DFT results

- V2CSn (No. 40): HSE06 computed band gap 0.00 eV
- VMo4STe9 (No. 8): LDA computed band gap 0.00 eV